crystal, space group, case, theory, result, lab value
TaWS2Se2, P3m1, "Sb replacing W, 1/4 substitution", rev-vdW-DF2, mean density of states in a window of roughly ±0.4 eV centred on E_F 0.494 states/eV per atom, -
MgNi2AuN, P4/mmm, -, r2SCAN+SOC, mean density of states in a window of roughly ±0.4 eV centred on E_F 0.606 states/eV per atom, -
titanium monosulphide (TiS), P-6m2, "Br replacing S, 1/18 substitution", r²SCAN, mean density of states in a window of roughly ±0.4 eV centred on E_F 0.314 states/eV per atom, -
CoNiCu2, P3m1, "Al replacing Ni (next to 6 Cu and 6 Ni), 12.5% Al doping", r²SCAN, mean density of states in a window of roughly ±0.4 eV centred on E_F 0.570 states/eV per atom; spin polarisation of the electronic states near the Fermi level -35.36 %; net μ_spin per cell 16.08 μB; largest single-site spin moment (m_max) 1.838 μB, -
L12 Fe3Ga, Pm-3m, -, LAK, mean density of states in a window of roughly ±0.4 eV centred on E_F 0.504 states/eV per atom; spin polarisation of the electronic states near the Fermi level -39.31 %; largest single-site spin moment (m_max) 2.683 μB, "Fe3Ga (Fm-3m): ordered moment 2.18 μB (for Fe, 298 K, site D)"
WRuNi2, P4/mmm, -, MS-B86bl, mean density of states in a window of roughly ±0.4 eV centred on E_F 0.741 states/eV per atom, -
Pt8Cu, I4/mmm, "Ni substituting for Pt (next to 2 Cu and 10 Pt), 12.5% Ni", LDA (VWN), mean density of states in a window of roughly ±0.4 eV centred on E_F 1.437 states/eV per atom; largest single-site spin moment (m_max) 0.000 μB, -
SrPt3, R-3m, -, r²SCAN, mean density of states in a window of roughly ±0.4 eV centred on E_F 0.545 states/eV per atom, -
TaW3Mo2N6, P3m1, "neutral N vacancy (site 6 of 6), 48-atom cell", PBEsol, mean density of states in a window of roughly ±0.4 eV centred on E_F 0.615 states/eV per atom, -
Ti3NbSi2, Fmm2, -, HSE06, mean density of states in a window of roughly ±0.4 eV centred on E_F 0.411 states/eV per atom, -
1T-vanadium(IV) sulfide, -, -, r2SCAN+D3(BJ), mean density of states in a window of roughly ±0.4 eV centred on E_F 0.577 states/eV per atom; spin polarisation of the electronic states near the Fermi level 67.78 %; largest single-site spin moment (m_max) 1.168 μB, -
HfZr4TiN6, Pm, -, r2SCAN+SOC, mean density of states in a window of roughly ±0.4 eV centred on E_F 0.342 states/eV per atom, -